Q: What does PBEsol give for the band of the Hf-O stretch of OH bonded to Hf and Zr (one mode per cell) at the reacting site after the step Zr-O-H* + HfCl4 → Zr-O-HfCl3* + HCl (earlier: ZrCl4 binds at O-H and loses Cl as HCl, then H2O replaces the grafted group's Cl with OH, releasing HCl (three times)) on alpha-cristobalite SiO2 (101) surface carrying 4.9 × 10¹⁴ single silanols/cm² (simulation cell of 1.6 nm²) (remark: not checked against measurements; the product may have lower forms; less sure, as it couples to atoms that were held; rough, from few k-points)?
A: The IR band intensity per simulation cell (sum over both field directions parallel to the surface) is 18 km/mol.